[Stillinger-Weber (force field)] Hg₄SeTe₃ (P4̄3m, #215), under uniaxial strain of -1.2% in the [111] direction (remark: without LO-TO splitting): top zone-centre optical mode = 199 cm⁻¹
[MACE-MPA-0 (machine-learned potential)] Pb2HfTiO6 (P4mm): lowest optical-branch frequency at the BZ center (negative for an imaginary mode) = 18.29 cm⁻¹
[WC] HfZr (P6̄m2, #187): cell volume per atom = 22 Å3/atom
[PET-MAD-S 1.6 (machine-learned potential)] HfSi₅C₆ (P3m1, #156): ΔEf = -0.2 eV atom⁻¹